compound, space group, case, method, remark, result
"Si(100)-(2×1), with one Cl on each dimer atom", -, "etch step (*Si)2(*SiCl)Si• + ClF3(g) → (*Si)2(*SiCl)SiF + ClF2(g) (the dangling bond taking F from ClF3), 1.18 nm² cell", r2SCAN+rVV10, this method missed its lab check on barriers; no saddle was found; semilocal DFT tends to lower or remove radicals' barriers, activation energy relative to the start of the reaction path 0.00 eV
the aqueous oxidation of the Si-H bond of SiH(SiH3)2-H (a cluster model of silicon) by H2O2, -, "3 further explicit waters, etchant at 1 mol/L, an alternative to the lowest path found, one-step oxidation", ωB97M-V/C-PCM//B3LYP-D4, "this method missed its lab check; a closed shell was kept, though an open one is lower; probably too high, as this functional overestimates saddles with a long O-O bond", Gibbs free energy barrier at 25 °C (largest rise from the reactants or any preceding minimum) 183.9 kJ mol⁻¹
gaseous Pt(acac)2⁻, -, "doublet, anion of: bis(acetylacetonato)platinum", ωB97X-D3(BJ), -, Hirshfeld charge q(Pt) 0.36 e; least positive Hirshfeld charge on one acetylacetonato ligand -0.96 e; most positive Hirshfeld charge on one acetylacetonato ligand -0.40 e; Hirshfeld spin population on the Pt atom 0.02; lowest Hirshfeld spin population on one acetylacetonato ligand 0.01; highest Hirshfeld spin population on one acetylacetonato ligand 0.97
the gas-phase reaction GeMe3(OMe) → GeHMe3 + HCHO, -, -, ωB97M-V//PBE0-D3(BJ), not checked against measurements, "enthalpy of activation, ΔH‡, at T = 298 K for one step 266.3 kJ mol⁻¹; Gibbs activation energy of the one-step reaction at 298 K and 1 bar 269 kJ mol⁻¹; Gibbs activation energy of the one-step reaction at 500 K and 1 bar 271 kJ mol⁻¹; Gibbs activation energy of the one-step reaction at 700 K and 1 bar 272 kJ mol⁻¹"
Ir, Fm-3m, "cleavage fracture on (310) planes, stepped cut, 7.19 Å × 7.19 Å cell with a cell angle of 115°", PBEsol on rescaled r2SCAN geometries, not checked against measurements, ideal work of separation to form two relaxed surfaces in the most favorable configuration found with r2SCAN 6.97 J m-2
O adatom on free-standing monolayer SnSe (puckered), -, -, DFT-HSE06, the same atoms are lower as another defect; depends on the cell's size; not checked against measurements, binding energy of the free neutral atom to the sheet (positive if bound) 3.40 eV
α-Al2O3, -, "Ge_Al-V_O complex, q = -2, S = 1/2, approximately C1 symmetry", r2SCAN on HSE06 geometries, -, N↑ − N↓ summed over all Al atoms 0.17 electrons; N↑ − N↓ summed over all Ge atoms 0.51 electrons; N↑ − N↓ summed over all O atoms 0.33 electrons
antiferrodistortive SrTiO3, -, "Zn_Ti, charge -2, atom: O with 1 Ti at 1.83 Å, 1 Zn at 2.05 Å and 4 Sr at 2.59 to 2.88 Å, 2.0 Å from the defect", HSE06 ΔSCF on r2SCAN geometries, such values missed their lab check, oxygen 1s core-electron binding energy minus its value at the same site in the defect-free lattice -0.20 eV; O 1s binding energy minus its site-averaged value in the defect-free lattice -0.20 eV
gaseous MoBr(CO), -, name: bromo(carbonyl)molybdenum, CCSD(T)//ωB97X-D3(BJ), not checked against measurements, IE_v 8.41 eV; IE_ad 7.99 eV; vertical electron affinity (VEA) 1.21 eV; EA (adiabatic) 1.56 eV; vertical detachment energy (VDE) of the anion 1.86 eV
α-cristobalite SiO2(101) with 4.9 Q³ silanols/nm², -, "F atom (in C2H5F4W; bonded to W) of the adsorbed product of the step O-WF5* + BEt3 → O-WEtF4* + BEt2F (earlier: WF6 binds at O-H and loses F as HF), surface coverage 0.61 nm⁻²", PBEsol ΔSCF on r2SCAN+rVV10 geometries, "its lab check passed, but had no case like this; the product may have lower forms; less sure, as electrons probably drifted into a level that the hole pulls down", F 1s core-electron binding energy (CEBE) from the adsorbate-free substrate's vacuum level on a scale anchored to one measured line 691.90 eV
monoclinic Ga2O3, -, "vacancy-mediated Ge diffusion on the Ga sublattice, path: the lowest for long-range travel along one line, charge -2", DFT-HSE06, not checked against measurements, "diffusion energy barrier 3.03 eV; activation volume for migration (positive when the barrier increases with pressure) -1.3 Å³; biaxial strain sensitivity of the activation energy for migration, (001) plane, tension positive -93 meV/%; strain derivative of the migration barrier for uniaxial stress along [100] (tensile strain positive) 68 meV/%"
a-HfO2/a-Al2O3 stack, -, Hf atom (bonded to 6 O at 1.99 to 2.63 Å; 2.1 Å from the defect's centre; 2.8 Å into the amorphous HfO2 from the interface) at an O vacancy (charge 0; 1.7 Å into the amorphous HfO2 from the interface) in a stack, PBEsol ΔSCF on HSE06 geometries, atoms' shifts narrowly missed their lab check; one small model of the interface; the frozen core made Hf's shifts 21% too large in test molecules, "ΔEB(Hf 4f) relative to the same atom in the defect-free system -0.31 eV; initial-state contribution to the Hf 4f core-level shift relative to the same atom without the defect 0.08 eV; screening part of the defect-induced Hf 4f core-level shift (same atom, with vs. without the defect) -0.39 eV"
"fluorinated anatase TiO2(101), with 10.3 F per nm²", -, "ligand transfer F* + TiCl4 → Cl* + TiFCl3, which hands Cl to a top Ti atom (originally bonded to 4 O and 2 F), periodic surface cell, 1.16 nm² in area", ωB97M-V//r2SCAN+rVV10, r2SCAN+rVV10 missed its lab check on barriers; a lower path may exist, "energy barrier from the adsorbed state 0.85 eV; transition-state energy vs. reactants at infinite separation 0.45 eV; activation energy of the reverse reaction, measured from the adsorbed products 0.85 eV; overall barrier including desorption (largest rise from any state to a later one) 0.85 eV"
O at an interstitial site in amorphous In-Zn oxide (In:Zn = 5:1 at. ratio), -, "at the position where it settles into a peroxide moiety at charge 0, one O bridging In atoms at 2.16 and 2.24 Å, the other bridging In atoms at 2.16 and 2.28 Å", DFT-r2SCAN, "a learned potential made the glass; not checked against measurements, and a related check on crystals missed; one site in one model; includes a lasting rearrangement of the glass", (2−/0) charge transition level above the VBM 0.48 eV
"layered hexagonal phase of AlN with a lanthanum cation fraction of 8.33%, constrained to stay flat", -, "pinned to the wurtzite polymorph's (0001) surface mesh, biaxial in-plane strain of -2%, cation disorder from a single Al44La4N48 SQS", r2SCAN+rVV10, -, average Bader charge of Al 2.50 e; average Bader charge of La 1.79 e; average Bader charge of N -2.44 e
baddeleyite-type HfO2, -, "Al_Hf, charge 0, spin 1/2, about C1 symmetry, nucleus: O with 3 Hf at 2.03 to 2.16 Å, 2.94 Å from the atom with the most spin", PBEsol on HSE06 geometries, "a lower, rearranged state exists", isotropic ¹⁷O HFCC -2.51 MHz; anisotropic ¹⁷O hyperfine coupling constant b (A∥ = a + 2b) -6.33 MHz; ¹⁷O quadrupolar coupling constant CQ -0.91 MHz; spin density integrated over the atom's Voronoi cell 0.039 electrons
bimolecular gas-phase addition step HCHO + WO2Cl2 → W(HCOO)(OH)Cl2, -, -, PW6B95-D3(BJ)//ωB97X-D3(BJ), not checked against measurements; strong spin-orbit coupling is left out, enthalpy change at 298 K from the separated reactants to the singlet activated complex of step 1 of 2 38.4 kJ mol⁻¹
CoH(PF3)4(a) → Co(PF3)4(a) + H(a) on the Si-terminated (111) face of CoSi2, -, -, harmonic transition-state theory on optB88-vdW//rev-vdW-DF2, the same calculation in rev-vdW-DF2 missed its lab check on barriers, decadic logarithm of the forward rate coefficient in s⁻¹ at 200 °C 5.1; decadic logarithm of the forward rate coefficient in s⁻¹ at 300 °C 6.6; decadic logarithm of the forward rate coefficient in s⁻¹ at 400 °C 7.6; log10 of the reaction probability per incident gas molecule at 300 °C -4.9
wurtzite AlN with Zn on 8.33% of the cation sites and Si on 8.33% of the cation sites, -, "(0001) film at 0% biaxial strain, one quasi-random Al40Zn4Si4N48 cell, lowest unconstrained path found for polarization reversal in 48 formula units", DFT-PBEsol, not checked against measurements, ferroelectric switching barrier 87.4 meV per formula unit
one Re atom on substrate-free graphene with a hexagonal six-atom vacancy whose 6 undercoordinated edge atoms are exchanged for O, -, where the atom settles on the sheet, r2SCAN+rVV10, this method missed its lab check, d⊥ from the sheet mid-plane 2.27 angstrom
"O-precovered Ru(0001) (0.25 ML, hcp sites, 2×2)", -, "C atom (bonded to 2 H, O and C) of intact adsorbed EtOH, surface coverage 0.99 nm⁻²", RPBE ΔSCF on r2SCAN+rVV10 geometries, not checked against measurements, "core-level C 1s binding-energy shift (relative to C bonded to 2 H, O and C in gaseous EtOH, after adding the adsorbate-free surface's work function) -0.84 eV"
isolated ZnO(10-10) slab of 6 cation planes built from the P6_3mc wurtzite phase, -, "2×1 cell, with 1 × (3 O replaced by 2 N) on each face per 34 Å² cell", r2SCAN+rVV10, not checked against measurements, "mean cation Bader charge QB in cation layer 1 from the surface, averaged over the upper and lower faces 1.05 e; mean cation Bader charge QB in cation layer 2 from the surface, averaged over the upper and lower faces 1.24 e; mean cation Bader charge QB in cation layer 3 from the surface, averaged over the upper and lower faces 1.27 e"
TiN(111) slab with NH groups filling all the positions that would continue the N sublattice, -, "butanethiol adsorbed, 0.93 nm² of surface per supercell", transition-state theory on optB88-vdW//r2SCAN+rVV10, not checked against measurements, Arrhenius activation energy for molecular desorption (250 °C) 0.57 eV; log10 of the rate constant for non-dissociative desorption in s⁻¹ at 150 °C 10.3; log10 of the rate constant for non-dissociative desorption in s⁻¹ at 250 °C 11.6; log10 of the rate constant for non-dissociative desorption in s⁻¹ at 350 °C 12.5; log10 of the rate constant for non-dissociative desorption in s⁻¹ at 450 °C 13.1
CuAl2, I4/mcm, "free-standing (101) slab, 0.75 nm thick,, 12 atomic layers thick, terminated on each side by Al 0.34 Å above the next Cu plane before relaxation, ordered top-side H adsorption at 4.3×10¹⁴ atoms/cm²", PBEsol on rescaled r2SCAN geometries, not checked against measurements, "adsorption energy per H atom relative to ½ H2 (negative = bound, no ZPE) -0.40 eV"
Sb cluster with 3 atoms on Mo(110), -, "most stable configuration found, no reaction with the surface", RPBE, the same calculation in r2SCAN+rVV10 missed its lab check, "−E_form per atom of the adsorbed cluster, relative to isolated adatoms (positive = stable) -0.15 eV; dissociation energy for loss of one atom as an isolated adatom -0.24 eV; Eb = (E_slab + n E_atom − E_cluster/slab)/n 3.97 eV"
clean Al(110) surface after uptake of 4.4 H atoms/nm², -, "periodic surface cell, 0.90 nm² in area", RPBE//r2SCAN+rVV10, "a rebuilt layer, which a real surface needn't reach; r2SCAN+rVV10 missed its lab check on level shifts", surface work function 4.42 eV; ΔWF vs. unmodified surface 0.40 eV
"ZnO:Mg (P63mc, [Mg] = 1.2×10²¹ cm⁻³, 2.78% of Zn sites)", -, "neutral dopants arranged periodically, fixed undoped r2SCAN cell, without spin-orbit interaction", LAK on r2SCAN geometries, not checked against measurements, "CB velocity ratio (doped/undoped, corrected for zone folding, at the EF expected for 1 e⁻ per dopant) 1; spectral weight of the unfolded conduction band at the hypothetical EF for n = N_dopant 99 %; Mg contribution to the conduction band at the energy reached by filling it with one electron per dopant 0.3 %; projection of the pristine host conduction band onto the atom the dopant replaces, at the Fermi energy assuming one electron per dopant 1.2 %"
gas-phase reaction AuMe3(vtms) → AuMe3 + SiMe3(vinyl), -, vtms: vinyltrimethylsilane, PBE0-D3(BJ), this method missed its lab check, reaction enthalpy for bond cleavage at 298 K 88.6 kJ mol⁻¹; entropy change of the reaction at 298 K and 1 bar 203 J/(mol K)
CHCCHCHCHC* dissociation to CCHCHCHC* + CH* over the Ru/Si-terminated CsCl-type RuSi(110) slab, -, -, rev-vdW-DF2, "this method missed its lab check; the barrier may be too low, as DFT didn't follow the whole path", energy barrier for the surface reaction from the adsorbed initial state 1.52 eV
Ca/Hf co-substituted wurtzite GaN with cation-site fractions of 16.7% Ca and 16.7% Hf, -, "(0001) film, +2% epitaxial strain, one Ga32Ca8Hf8N48 SQS supercell", DFT (LDA), not checked against measurements, k_t² 14.7 %
HfO2/SiO2 on Si(001) (model 2), -, O atom (bonded to 4 Hf at 2.13 to 2.44 Å; 0.8 Å into the amorphous HfO2 from the SiO2/HfO2 interface nearest the channel's upper face) in a stack, DFT-HSE06, one small model of the interface, IAO-derived net atomic charge q(O) in the ground state -0.80 e
gaseous BiO, -, name: bismuth monoxide, ωB97M-V//ωB97X-D3(BJ), -, "ΔE_relax (cation, neutral geometry → cation geometry) -0.06 eV; anion energy change on optimisation from the neutral molecule's geometry -0.08 eV"